DFT results

Within r2SCAN+rVV10 with HSE06 band edges, vanadium (V, which isn't a vacancy) on Cd's site in Mg3CdTe4 in P-43m (an ordered alloy, with the pure elements as reservoirs) (remark: not checked against measurements) is found to have a formation energy with the Fermi level at midgap of 0.94 eV and a stable charge state q at midgap E_F of 0.00 e.
Within r2SCAN+rVV10, the etch step (*O)SiF3 + ClF3(g) → *OClF2 + SiF4(g) (ClF3 breaking the last Si-O back bond; once the site has reacted with 1 HF) on α-quartz SiO2(0001) with 9.7 F per nm² (1.44 nm² cell) (remark: not checked against measurements; a better way to the gas may need less) is found to have an E_des of the gaseous product of 0.37 eV.
An O atom (neighbours Zn at 1.91 Å (which has 4 O), Zn at 1.96 Å (5 O), Zn at 1.99 Å (5 O), Zn at 2.00 Å (5 O)) in a-Ga-Zn-O (cation ratio Ga:Zn = 1:2) (defect-free, quenched sample 3, 1 eV broadening, energy scale calibrated to ZnO's measured peak) was studied in LAK with a full core hole on r2SCAN geometries (remark: not checked against measurements; a learned potential made the glass), where its O K-edge σ_abs at peak 1 of 3 equals 1.13 Mb, its maximum cross-section σ_max of O K-edge absorption peak 2 of 3 equals 0.52 Mb and its absolute height of the 3rd of 3 oxygen K-edge absorption peaks equals 0.45 Mb.
Within r2SCAN+rVV10, Ti(OiPr)4 adsorbed on bare Pt(111) (coverage 0.60 per nm², intact) (remark: the program warned about an electronic state) is found to have a net Bader charge of the adsorbate of 0.23 e and an adsorption-induced work function change of -1.07 eV.
Within rev-vdW-DF2, Al(CH2CHCH2)(N(CH3)2)* on Al-terminated Ni2Al3(10-11) is found to have a net Bader charge of the adsorbate of -1.44 e, a ΔΦ (after minus before adsorption) at one adsorbate per 1.21 nm² of -0.17 eV and a harmonic ν_max of the adsorbate of 2989 cm-1.
Within optB88-vdW//rev-vdW-DF2, the formation of SiH3SiHSiH3* and H* from Si3H8* on the Co/Si-terminated CoSi(100) slab at an initial coverage of 13.7 Si* per nm² (1.17 nm² cell) (remark: the same calculation in rev-vdW-DF2 missed its lab check on clean surfaces' barriers; it binds differently on the clean surface; the clean surface's value is doubtful) is found to have a ΔE_TS relative to the clean surface (gas-phase reference for both) of 2.68 eV.
Within HSE06 (partly with r2SCAN force constants) + T-matrix and Boltzmann transport, B on P's site in zinc-blende InP in F-43m (neutral, 2 unpaired electrons) (remark: the same calculation in r2SCAN missed its lab check; leaves out scattering by the defect's spin or reorientation; rough, as its electronic state depends on the k-points) is found to have a lattice thermal conductivity at 300 K for a defect concentration of 1 × 10¹⁷ cm⁻³ of 70.9 W/m-K, a lattice thermal conductivity κ_L (300 K, 1e18 defects/cm³) of 66.4 W/m-K, a 300 K lattice thermal conductivity at a defect density of 1E19 cm-3 of 46.8 W/m-K and a κ_latt(300 K) at a defect concentration of 1×10²⁰ cm⁻³ of 16.4 W/m-K.
Titanium atoms randomly occupying tungsten lattice sites in W in #229 (6.0 per 100 lattice sites, atoms at rest, averaged over directions) was studied in r2SCAN + Kubo-Greenwood on PBEsol geometries (remark: the extrapolation to zero broadening is over 20% unsure; spin-orbit coupling, which is left out, would probably raise it), where its residual electrical resistivity equals 7.2 μΩ-cm and its concentration-normalised residual resistivity of the defects equals 1.2 μΩ cm per % of sites.